Calculated properties

According to r2SCAN+rVV10 with HSE06 band edges, the fcc Co(111)/ε-GaSe(0001) interface (remark: this method failed a lab check: a barrier's change between two metals on one substrate) has an n-SBH of 0.516 eV and a p-SBH of 1.26 eV.
According to r2SCAN+rVV10 with HSE06 band edges, the ScPt3(110)/KTbS2(10-14) interface (remark: this method failed a lab check: a barrier's change between two metals on one substrate; 4f levels left out) has an n-SBH of 1.14 eV and a p-SBH of 2.00 eV.